Computed values

With rev-vdW-DF2//r²SCAN+rVV10, we obtain for the reaction Mg(OCH3)2* + 2 H* (on O) → Mg vacancy holding 2 H + Mg(OCH3)2(g) at a top Mg atom (originally bonded to 5 O) on bare MgO(100) surface (1.41 nm^2 surface supercell) (remark: not checked against measurements; a state may be metastable) a desorption energy of the volatile etch product of 3.52 eV.
With CCSD(T)//ωB97X-D3(BJ), we obtain for gaseous YCl2(NCO) (name: dichloro(isocyanato)yttrium) (remark: not checked against measurements) a VIE of 10.98 eV, an adiabatic ionisation potential (AIP) of 10.46 eV, an EA_vert of 1.43 eV, an AEA of 1.61 eV and a vertical detachment energy of the anion of 1.81 eV.
With ωB97X-D3(BJ), we obtain for the transition state of the gas-phase protolysis SiH2Cl2 + HCOOH → SiH2ClOCHO + HCl (singlet path) a bond-forming H···Cl distance of 1.96 Å and a Mayer bond order (MBO) of the H–Cl bond being formed of 0.21.
Calculations on an O atom (bonded to 2 In and 1 Ga at 1.84 to 2.11 Å) in amorphous In-Ga oxide (In:Ga = 3:1) (defect-free, quenched sample 4) with LAK on r²SCAN geometries (remark: such values missed their lab check; a learned potential made the glass) yield a ¹⁷O quadrupolar coupling constant C_Q of 4.17 MHz.
Calculations on H segregant at the Ti-terminated Al(111)/TiN(111) coincidence interface (0.90 nm² of interface per solute atom, surface cell ratio 13:12, relative rotation 16.1°, residual TiN strain -1.7% / -1.7%) with PBEsol (remark: not checked against measurements; an idealized interface, with no sites tried inside the TiN) yield a solute binding energy at the most stable site relative to an interstitial site in bulk Al, negative if bound of -0.65 eV.
With HSE06-D3(BJ)//r²SCAN+rVV10, we obtain for the reaction ZnI* + F* + SiI4(g) → ZnI2* + SiFI3(g) at a top Zn atom (originally bonded to 4 F and 1 O) on fluorinated wurtzite ZnO(10-10), with 11.9 F per nm² (1.34 nm² cell) (remark: not checked against measurements; a state may be metastable; the surface is metastable, as it has a lower form) a ligand uptake energy (negative = exothermic) of -1.19 eV.
With ωB97X-D3(BJ), we obtain for gaseous WH2F3⁻ (singlet, anion of: trifluorodihydridotungsten) (remark: a ground state's spin is unsure) a Hirshfeld charge q(W) of 0.20 e, a net charge on each H atom from Hirshfeld population analysis of -0.16 e, a least positive fluorine partial atomic charge (Hirshfeld) of -0.36 e and a most positive fluorine Hirshfeld atomic charge of -0.26 e.
Calculations on a Zn atom (bonded to 4 O at 1.93 to 2.11 Å) in amorphous In-Ga-Zn oxide (In:Ga:Zn = 5:1:3) (defect-free, quenched sample 2) with r2SCAN (remark: such values missed their lab check; a learned potential made the glass) yield a ⁶⁷Zn quadrupole coupling C_Q (eQV_zz/h) of 29.5 MHz and an asymmetry parameter of the nuclear quadrupole interaction of 0.40.
With ωB97M-V/SMD//B3LYP-D4, we obtain for the wet-etch step in which aqueous HF₂⁻ breaks the Mo-O bond of the MoO₃ cluster model MoO₂(OH)-OMoO₂OH (explicit solvation by 3 further H2O, 1 mol dm⁻³ etchant, mechanism in which the metal first coordinates the new ligand) (remark: this method missed its lab check; includes the metal's uptake of water; the metal may hold too few waters; forms with a further bridge, which can be much lower, were left out) an electronic energy ΔE of the product complex referenced to the free reactants of -74.1 kJ mol⁻¹.
With r2SCAN, we obtain for an O atom (bonded to 4 In at 2.08 to 2.26 Å) in amorphous In2O3 (defect-free, quenched sample 1) (remark: such values missed their lab check; a learned potential made the glass) a ¹⁷O quadrupolar coupling constant C_Q of 2.02 MHz and an asymmetry parameter of the nuclear quadrupole interaction of 0.19.
Calculations on Cl_O in m-ZrO₂ (ground-state structure at each charge state q) with HSE06 (remark: not checked against measurements) yield an acceptor ionization energy (-/0) of 5.13 eV, a d(ET − EV)/dp, 0/-1 level of 7 meV/GPa and a pressure coefficient of the (0/-1) transition level relative to the conduction band, as depth below the CBM of -11 meV/GPa.
Calculations on Li₂AgPb in F4̄3m, No. 216 (r2SCAN-optimized geometry) with LAK yield a ρλ at constant λ of 12.8 ×10⁻¹⁶ Ω m².
Calculations on the bond scission of adsorbed BCl₂ that gives BCl* and Cl* on molybdenum (110) with harmonic transition-state theory on r²SCAN+rVV10//rev-vdW-DF2 (remark: the same calculation in rev-vdW-DF2 missed its lab check on barriers) yield a log10 of the forward rate constant in s⁻¹ at 200 °C of 12.2, a log10 of the forward rate constant in s⁻¹ at 300 °C of 12.3, a log10 of the forward rate constant in s⁻¹ at 400 °C of 12.4 and a log10 of the reverse rate constant in s⁻¹ at 300 °C, per site at unit coverages of 1.1.
Calculations on the reaction SiH3CH3(g) → SiH2CH3* + H* (dissociative adsorption; SiH2CH3 goes to the Ge atom and H to the Si atom) at the two atoms of one dimer (bare Si and bare Ge) on otherwise H-terminated Si(001)-(2×1) (periodic surface cell, 2.36 nm²) with rev-vdW-DF2//r²SCAN+rVV10 (remark: not checked against measurements) yield an adsorption energy before reaction (negative if bound) of -0.48 eV and an energy of reaction, from isolated reactants to product of -1.91 eV.
With transition-state theory with Eckart tunneling on PW6B95-D3(BJ)//ωB97X-D3(BJ), we obtain for the bimolecular oxidative-addition reaction between Pt(CH₃)₂(g) and NH₃(g) producing PtH(CH₃)₂(NH₂)(g) (remark: the same calculation in ωB97M-V missed its lab check on rates; may be far slower at low pressure) a log₁₀ of the second-order rate constant (cm³ molecule⁻¹ s⁻¹) in the infinite-pressure limit at 100 °C of -24.0, a log₁₀ of the second-order rate constant (cm³ molecule⁻¹ s⁻¹) in the infinite-pressure limit at 200 °C of -21.8, a log₁₀ of the second-order rate constant (cm³ molecule⁻¹ s⁻¹) in the infinite-pressure limit at 300 °C of -20.2 and a log₁₀ of the second-order rate constant (cm³ molecule⁻¹ s⁻¹) in the infinite-pressure limit at 400 °C of -19.1.
With PBEsol on r²SCAN+rVV10 geometries, we obtain for a free-standing (0001) film of 3 cation layers cut from wurtzite (P63mc) AlN (2×2 cell, with 3 × (OH⁻ added on the positive face and H⁺ added on the negative face) per 33 Å² cell) (remark: not checked against measurements; rough, as the bare film leaves this phase) a reaction energy relative to the bare film per pair of charges added to the surfaces, with uptake of H₂O (negative if favorable) of -2.744 eV.
With RPBE + dilute-defect thermodynamics, we obtain for Alᵢ in Al₃Ni in Pnma, No. 62 (displacing one Ni atom from its lattice site) (remark: not checked against measurements) an effective E_f of the defect in stoichiometric material at low T of 1.90 eV.
With ωB97X-D3(BJ), we obtain for gaseous Si(SiH3)3 (name: tris(silyl)silicon) a q_Hirshfeld(central Si) of 0.00 e, a Hirshfeld charge on each silyl ligand of 0.00 e, a Hirshfeld spin population on the central Si atom of 0.70 and a Hirshfeld spin population on each silyl ligand of 0.10.
With PBE0-D3(BJ)//ωB97X-D3(BJ), we obtain for the gas-phase dissociative electron attachment e⁻ + H2S → SH⁻ + H (remark: not checked against measurements) a minimum energy thermochemically required for the reaction at 0 K of 1.56 eV.
With ωB97M-V/C-PCM//B3LYP-D4, we obtain for HF₂⁻-induced Si–N scission of Si(OSiH₃)₂(OH)-NHSiH₃ (SiON cluster model) in water (with 3 extra explicit water molecules and 1 M etchant, via an associative route) (remark: this method missed its lab check) a ΔG(separated reactants → reactant complex) at 25 °C of 17.8 kJ mol⁻¹, a free energy of the Si–F bond-forming transition state TS1 relative to the isolated reactants at 25 °C of 65.0 kJ mol⁻¹, a G(adduct intermediate) − G(separated reactants) at 25 °C of 17.4 kJ mol⁻¹, a ΔG‡(TS2) with respect to the separated reactants for Si–N bond scission at 25 °C of 18.5 kJ mol⁻¹ and a Gibbs energy ΔG of the post-reactive complex relative to the reactants at infinite separation (25 °C) of -6.1 kJ mol⁻¹.
With HSE06 (relaxed in HSE06), we obtain for the molecular O₂ interstitial defect in a-InGaZnO₄ cooled at a rate of 3 K ps⁻¹ (void-adjacent site where it sits as triplet O₂ in charge state 0, neither O bonded to a metal) (remark: a learned potential made the glass; not checked against measurements, and a related check on crystals missed; one site in one model) a transition level ε(2-/0) measured down from the CBM of 0.51 eV, a transition level ε(-/0) measured down from the CBM of 0.63 eV and a transition level ε(2-/-) measured down from the CBM of 0.38 eV.
With rev-vdW-DF2, we obtain for SiI adsorbed on Si-terminated tetragonal MoSi2(112) (remark: the surface itself rearranges; some starts fell apart, so it may be short-lived) a net atoms-in-molecules (AIM) charge of the adsorbate of -0.15 e, an adsorption-induced work function change at a coverage of one adsorbate per 1.24 nm² of 0.14 eV and a highest harmonic vibrational frequency of the adsorbate of 390 cm-1.
With rev-vdW-DF2, we obtain for an adlayer of WCp on W(110) (cell cross-section 1.14 nm^2) (remark: not checked against measurements) a mean energy of formation per adsorbate from W(s), CH₄(g) and H₂(g) at 0.9 per nm² of 4.87 eV, a mean energy of formation per adsorbate from W(s), CH₄(g) and H₂(g) at 3.5 per nm² of 4.24 eV and a mean energy of formation per adsorbate from W(s), CH₄(g) and H₂(g) at 5.3 per nm² of 5.33 eV.
Calculations on gas-phase abstraction from HfF₄ by SiH₃ to form HfF₃ and SiH₃F with PW6B95-D3(BJ)//ωB97X-D3(BJ) (remark: the same calculation in ωB97M-V missed its lab check on transition metals' reaction enthalpies; strong spin-orbit coupling is left out) yield an enthalpy of reaction at 298 K of 31.9 kJ mol⁻¹.